HSE predicts that rhombohedral BiMgZnInO₆ (space group R3) (remark: or more) has a minimum same-k energy spacing from the lowest conduction band to the next near the conduction band minimum in HSE06 of 3 eV.